Simulation summary

[hybrid DFT (HSE06)] MnIr8 (I4/mmm): magnetic moment = 0.07 μB/atom
[DFT (r2SCAN)] CoBi₂O₆ (P-31m): magnetic moment = 0.34 μB/atom